Calculated properties

| Crystal | System | Method | Remark | Result |
|---|---|---|---|---|
| Pt atom inserted into amorphous Ni55W45 | relaxed from the largest voids, mean over sites | PBEsol on r2SCAN geometries | the same calculation in r2SCAN missed its lab check; a learned potential made the glass; other atoms move most in some hops; single hops understate the barrier to diffusion | minimum migration energy for one hop 2.33 eV |
| Ta atom inserted into amorphous Ti38B25N37 | relaxed from the largest voids, mean over sites | r2SCAN meta-GGA | this method missed its lab check; a learned potential made the glass; the glass settled further at some sites; single hops understate the barrier to diffusion | minimum migration energy for one hop 2.52 eV; dissolution energy at the saddle point of the lowest-barrier hop, relative to bulk Ta 2.30 eV |
| an extra Pt atom in amorphous TiB2 | relaxed from the largest voids, mean over sites | PBEsol on r2SCAN geometries | the same calculation in r2SCAN missed its lab check; a learned potential made the glass; the glass settled further at some sites; single hops understate the barrier to diffusion | minimum migration energy for one hop 2.13 eV |
| an extra Si atom in amorphous Zr41Si11N48 | relaxed from the largest voids, mean over sites | RPBE on r2SCAN geometries | the same calculation in r2SCAN missed its lab check; a learned potential made the glass; the glass settled further at some sites; a lower path may be missing; single hops understate the barrier to diffusion | minimum migration energy for one hop 0.73 eV; dissolution energy at the saddle point of the lowest-barrier hop, relative to bulk Si 1.25 eV |